electron-impact dissociative attachment of MnH2 gas forming MnH and H⁻
functional: ωB97M-V//ωB97X-D3(BJ)
remark: not checked against measurements; a ground state's spin is unsure
thermochemical onset at 0 K: 2.31 eV

freestanding AlN thin film with (0001) orientation and 3 cation layers derived from the wurtzite structure (P63mc), 2×2 cell, with 1 × (N³⁻ added on the positive face and N³⁻ taken off on the negative face) per 33 Å² cell
functional: r²SCAN on r²SCAN+rVV10 geometries
remark: not checked against measurements; unsure, as the film's gap is nearly or fully closed in r2SCAN+rVV10
surface energy σ (mean of both faces): 3.4 J/m2
energy referenced to the bulk hexagonal wurtzite (P63mc) crystal: 1174.9 meV per cation
vacuum-level shift on going from the negatively to the positively polarised face: -0.14 eV

cubic InP (#216), O_P defect, charge state +1, free-carrier scattering neglected, defect concentration 1 × 10²⁰ cm⁻³
functional: PBEsol (partly with r²SCAN force constants) + T-matrix and Boltzmann transport
remark: the same calculation in r2SCAN missed its lab check on dopants that give free carriers; the defect's scattering is probably a little low; the change in the bonds probably reaches beyond the atoms calculated
lattice thermal conductivity κL at 200 K: 50.9 W/mK
lattice thermal conductivity κL at 400 K: 24.6 W/mK
lattice thermal conductivity κL at 600 K: 15.2 W/mK

clean W(110), B atom (bonded to 4 H and B) of intact adsorbed B2H6, surface coverage 0.88 nm⁻²
functional: PBEsol ΔSCF on r²SCAN+rVV10 geometries
remark: its lab check passed, but had no case like this; partly dissociated, with a bond stretched by over 18%; at best metastable, as a reacted form is lower
EB(B 1s) (EF = 0, calibrated to one experimental line): 188.91 eV

zinc blende SiGe, Zn_Si defect, ordered alloy, lowest-energy configuration for each charge state
functional: DD-r²SCAN
remark: not checked against measurements
relaxation volume in charge state -1 with the Fermi level at the valence band maximum: 2.8 Å3
Ω_rel for q = -1 with EF at the conduction-band minimum: 5.5 Å3
linear strain dependence of the formation energy under in-plane biaxial tension on (001), defect charge -1, Fermi level pinned at the valence band edge: -20 meV/%
minimum ∂E_form/∂ε over orientations, uniaxial tension along [110] with lateral relaxation, charge state -1, Fermi level at Ev: -35 meV/%
max. dE_f/dε over orientations (uniaxial stress ∥ [110], tensile ε > 0, q = -1, EF = E_VBM): 16 meV/%

clean 2×1-reconstructed Si(001) surface, band of the symmetric Ge-Si stretch of SiH2 bonded to two Ge (one mode per cell) at the reacting site after the step SiH2(g) → SiH2* (at the two atoms of one dimer (bare Ge and bare Ge)), cell covering 2.4 square nanometres
functional: DFT (PBEsol)
remark: not checked against measurements; the product may have lower forms
IIR per cell (E ⊥ surface): 0.2 km/mol

β-Ga2O3 (#12), O_i-O_i associate, charge +1, spin 1/2, about C1 symmetry, nucleus: Ga with 6 O at 1.92 to 2.08 Å, 2.94 Å from the atom with the most spin
functional: DD-PBE0 on HSE06 geometries
remark: this charge is never the stable one
⁶⁹Ga quadrupolar coupling constant CQ: -12.9 MHz
Voronoi spin population of the atom: -0.002 electrons

H2O adsorbed on Mo/N-terminated β-Mo2N(001)
functional: detailed balance with unit sticking on r²SCAN+rVV10//rev-vdW-DF2
remark: the same calculation in rev-vdW-DF2 missed its lab check on binding energies
common logarithm of the desorption rate coefficient k_des in s⁻¹ at 200 °C: 6.1
common logarithm of the desorption rate coefficient k_des in s⁻¹ at 300 °C: 7.7
common logarithm of the desorption rate coefficient k_des in s⁻¹ at 400 °C: 8.7